r2SCAN run on Cu2MgCa (space group Pnma, No. 62) finished: width of hyperbolic range = 0.00 eV, mean interband ε2 from 800 to 2500 nm = 55
r2SCAN run on SnPt6Ba2B (space group R-3m, No. 166) finished: width of hyperbolic range = 0.00 eV, mean interband ε2 from 800 to 2500 nm = 36